First-principles data

Crystal  Case  Functional  Remark  Fermi-surface spectral weight of the unfolded band [%]  Fraction of the band's weight on sulfur at the Fermi surface [%]  Site-projected band weight at the Fermi surface (replaced atom, before doping) [%]
3C-SiC crystal (F-43m) with 1.5×10²¹ sulfur atoms per cubic centimeter incorporated on 3.12% of its carbon sites  periodic array of neutral dopants, at the undoped r2SCAN lattice, no spin-orbit coupling  TASK on r²SCAN geometries  not checked against measurements  67  4.1  0.9